Computed values

| Compound | Symmetry | Case | Functional | Remark | Result |
|---|---|---|---|---|---|
| orthorhombic MgGaF<sub>5</sub> | C222<sub>1</sub> | - | DFT (r2SCAN) | signs depend on the cell's orientation | electronic term of the EO tensor element r<sub>52</sub> 0.02 pm/V; electronic term of the EO tensor element r<sub>63</sub> 0.02 pm/V; electronic term of the EO tensor element r<sub>41</sub> 0.02 pm/V |
| triclinic MnAl<sub>2</sub>SeS<sub>3</sub> | P1 | - | r2SCAN and HSE06 | - | maximum TSM electromechanical coupling k² 1.6 %; maximum effective transverse piezoelectric coefficient e<sub>31</sub>,f 0.25 C m⁻²; largest piezoelectric energy harvesting (PEH) figure of merit 0.92 GPa |
| triclinic La<sub>5</sub>Mo<sub>4</sub>O<sub>16</sub> | P1 | - | r2SCAN+U | - | energy above hull (E<sub>hull</sub>) 19 meV per atom; ρ<sub>calc</sub> 6.64 g cm⁻³ |
| orthorhombic PtGeSe | Pca2<sub>1</sub> | electrons in the conduction band | HSE06 + SOC | - | S (900 K, doping 1e+18 cm⁻³) -483 μV/K; S (900 K, doping 1e+19 cm⁻³) -365 μV/K; S (900 K, doping 1e+20 cm⁻³) -193 μV/K; S (900 K, doping 1e+21 cm⁻³) -88 μV/K |
| CuGeAsS | R3m | - | HSE06 + SOC | - | Seebeck coefficient S<sub>a</sub> of the undoped material at 300 K -399 μV/K; Seebeck coefficient S<sub>a</sub> of the undoped material at 600 K -210 μV/K; Seebeck coefficient S<sub>a</sub> of the undoped material at 900 K -160 μV/K; intrinsic Seebeck coefficient along the c axis at 300 K -471 μV/K; intrinsic Seebeck coefficient along the c axis at 600 K -315 μV/K; intrinsic Seebeck coefficient along the c axis at 900 K -264 μV/K |
| orthorhombic GaTaO<sub>4</sub> | Pna2<sub>1</sub> | calculated at 600 K | DFT (r2SCAN) | - | ω at 50% κ<sub>ph</sub> accumulation (100 nm grains) 74 cm^-1; ω at 90% κ<sub>ph</sub> accumulation (100 nm grains) 340 cm^-1 |
| tetragonal BaBr<sub>2</sub>F<sub>8</sub> | I-4 | - | DFT (r2SCAN) | without LO-TO splitting | highest-frequency Γ mode without LO–TO splitting 534 cm^-1 |
| Tm(OH)2Cl | P21/m | electrons | hybrid DFT (HSE06) | - | S (300 K, doping 1e+18 cm⁻³) -490 μV/K; S (300 K, doping 1e+19 cm⁻³) -295 μV/K; S (300 K, doping 1e+20 cm⁻³) -122 μV/K; S (300 K, doping 1e+21 cm⁻³) -39 μV/K |
| trigonal SrZnO<sub>2</sub> | P3<sub>1</sub>21 | - | DFT (r2SCAN) | - | strongest infrared line wavenumber 299 cm^-1; intensity of the strongest IR band 679 km/mol; IR intensity summed over all modes 2106 km/mol; highest polar LO phonon frequency 644 cm^-1 |
| orthorhombic Ba<sub>5</sub>Se<sub>4</sub>S | Immm | calculated at 300 K | r2SCAN+rVV10 | - | ω at 50% κ<sub>ph</sub> accumulation (100 nm grains) 59 cm^-1; ω at 90% κ<sub>ph</sub> accumulation (100 nm grains) 97 cm^-1 |
| monoclinic SnTeSe<sub>4</sub> | C2/m | calculated at 600 K | r2SCAN+rVV10 | - | κ<sub>L</sub> 1.9 W/mK; k<sub>L</sub> (no isotope scattering) 1.9 W/mK; lattice thermal conductivity at a grain size of 100 nm 1.5 W/mK; phonon thermal diffusivity 1.3 mm²/s; C<sub>V</sub>/V 1.51 MJ/(m³ K); mode-heat-capacity-weighted average anharmonic linewidth as a percentage of frequency 6.5 |
| α-Zr<sub>5</sub>Si<sub>4</sub> | - | calculated at 600 K | DFT (r2SCAN) | metallic, and in good metals electrons carry most of the heat; by r2SCAN, their part is 8.9 W/(m K) at 300 K; the lattice part leaves out scattering by electrons, so may be too high | lattice thermal conductivity κ<sub>L</sub> in the a direction 3.9 W/mK; κ<sub>lat</sub> (b axis) 3.9 W/mK; κ<sub>L</sub>,c 3.1 W/mK |